First-principles data

compound; case; theory; remark; common logarithm of the forward reaction rate coefficient (per second, from the adsorbed state) at 250 °C
NH2/NH-terminated amorphous Si3N4 (4.3 NH2/nm², 4.3 NH/nm²); "reaction N-[C4H8O]* + Hf(NEtMe)4 → N-Hf(NEtMe)3* + [C4H8O]NEtMe* (Hf(NEtMe)4 = tetrakis(ethylmethylamido)hafnium) at a full inhibitor layer of butanal (bound by butanal → C4H8O*; 0.9 per nm²), in-plane cell area 1.16 nm², pressure of the gas 10 Pa"; transition-state theory on rev-vdW-DF2//r2SCAN+rVV10; "not checked against measurements; an unconfirmed saddle; crowded by its periodic images; its edge-sharing tetrahedra may be unusually reactive; one patch of a glass that a learned potential made; the slab has a lower form; with estimated vibrations"; -13.9
amorphous SiO2 surface bearing 4.1 OH groups per nm²; "reaction O-[C4H12NSi]* + HfI4 → O-HfI3* + [C4H12NSi]I at a full inhibitor layer of bis(dimethylamino)dimethylsilane (bound by SiMe2(NMe2)2 + H* → SiC4H12N* + C2H7N; 2.1 per nm²), less one molecule per cell,, in-plane cell area 1.45 nm², pressure of the gas 10 Pa"; transition-state theory on rev-vdW-DF2//r2SCAN+rVV10; "not checked against measurements; one patch of a glass that a learned potential made; the reference layer relaxed to a lower form; the slab has a lower form; with estimated vibrations"; -2.5